DFT results

## polar orthorhombic HfO2 (Pca21), H-vacancy pair (H(i)–V(Hf))
r2SCAN results
remark: v_Hf can rearrange into a lower defect
binding energy E_b (V(Hf)²⁻ + H(i)⁺ -> (V(Hf)-H(i))⁻, energy cost of separating the pair): 1.83 eV